First-principles data

Ru (10-11) grain boundary with interstitial O at sites 2 and 3 and substitutional O at the tight site in a 3-fold supercell
functional: PET-MAD (a learned potential)
segregation energy per defect: -0.842 eV
boundary energy: -0.625 J/m²
excess volume: 0.590 Å

nitrogen migration along the C-O-Si⁴⁺ bridge with carbon in place of one Si⁴⁺ in model A of amorphous SiO2 (across 1: Si-O-Si angle of 119°)
functional: HSE06
formation energy relative to the atom in crystalline Si: 1.47 eV
energy change in the hop: 0.804 eV
migration barrier: 2.43 eV

Mo Σ5(310) GB with interstitial C (site 1) and substitutional Cl (large-volume site)
functional: PET-MAD (a learned potential)
segregation energy per defect: -1.47 eV
boundary energy: -1.36 J/m²
excess volume: 1.45 Å

Σ17(334) Mo GB with S_Mo at the tight site
functional: PET-MAD (a learned potential)
segregation energy per defect: -2.47 eV
excess volume: 0.481 Å